Within DFT-PBEsol, Mn migration by the vacancy mechanism in Rh in Fm-3m (path: the lowest for long-range travel, on Rh's site, paired with a vacancy of Rh) (remark: a rival form or path lies close; it may have changed its form; this method missed its lab check) is found to have a migration barrier at -2% biaxial strain in the (111) plane in the most favourable orientation of 1.833 eV.